Computed values

compound & case & functional & remark & adsorption energy E_ads (negative = exothermic) [eV] \\
\hline
ZrCl4 on Si(100)-(2×1) bearing an OH–H pair on every dimer in the same-side (non-alternating) arrangement along the row & coverage 0.85 × 10¹⁴ cm⁻², molecular state & ωB97M-V//r²SCAN+rVV10 & not checked against measurements & -1.47 \\